Computed values

Calculations on Cd4SSe2Te (P-4m2, #115) with PBEsol yield a hole conductivity effective mass (directional harmonic mean) of 0.143 m_e.
Calculations on C2HgN2 (I-42d, #122) with r2SCAN+D3(BJ) yield a hole conductivity effective mass (directional harmonic mean) of 2.283 m_e.
With PBEsol, we obtain for Pb3STe2 (Immm, #71) (+1.5% (010) biaxial strain) a hole conductivity effective mass (directional harmonic mean) of 0.122 m_e, an elastic strain energy of 5.533 meV/atom and an average of the two in-plane principal stresses (tension taken as positive) of 1.868 GPa.
With r²SCAN, we obtain for RbBaTeF (P4/nmm, #129) (remark: doubtful) a hole conductivity effective mass (directional harmonic mean) of 1.169 m_e.